Simulation summary

HfGe₃O₈ [#10] (lattice parameters set to HfTi₃O₈ values) was studied in GGA-PBE, where its average distance from each atom to its closest neighbor equals 1.978 Å and its average distance from the Ge site to its 6 nearest neighbors equals 1.976 Å.
A sheet of PbGeS2Se2 (+2.4% biaxial strain in its plane) was studied in GGA-PBE, where its average distance from each atom to its closest neighbor equals 2.584 Å, its z_max − z_min of the atomic positions equals 3.287 Å, its shortest bond length from Se to its first coordination sphere equals 2.592 Å and its maximum first-shell Se–neighbour separation r_max equals 2.838 Å.
Hg2SSe [P3m1] (-3% biaxial strain in the (0001) plane, other dimensions held) was studied in GGA-PBE, where its average distance from each atom to its closest neighbor equals 2.577 Å, its shortest bond length from Se to its first coordination sphere equals 2.645 Å and its maximum first-shell Se–neighbour separation r_max equals 2.664 Å.
Within r²SCAN, TaTi2VO8 [Pmmm] (on the lattice of TaTi2NbO8) is found to have an average distance from each atom to its closest neighbor of 1.990 Å and an average distance from the V site to its 6 nearest neighbors of 2.043 Å.
Within r²SCAN, ScBiAu₂O₄ [#164] (lattice parameters set to Au₂BiGaO₄ values) is found to have an average distance from each atom to its closest neighbor of 2.076 Å and an average distance from the Sc site to its 6 nearest neighbors of 2.121 Å.
InMg₃ [#221] (lattice parameters set to Ag₃In values) was studied in GGA-PBEsol, where its average distance from each atom to its closest neighbor equals 2.927 Å and its average distance from the Mg site to its 12 nearest neighbors equals 2.927 Å.
SnMgO₂ [#129] (lattice parameters set to CdSnO₂ values) was studied in rev-vdW-DF2, where its average distance from each atom to its closest neighbor equals 2.206 Å and its average distance from the Mg site to its 4 nearest neighbors equals 2.087 Å.
Within GGA-PBE, Ga₄Mn [#229] (uniaxial [111] strain of +3%, laterally clamped) is found to have an average distance from each atom to its closest neighbor of 2.453 Å, a shortest bond length from Mn to its first coordination sphere of 2.440 Å and a maximum first-shell Mn–neighbour separation r_max of 2.505 Å.